[r2SCAN+rVV10] Hf1 Se2 Te2 Ti1 (P-3m1): average DOS within approximately ±0.2 eV of the Fermi level = 0.417 states/eV per atom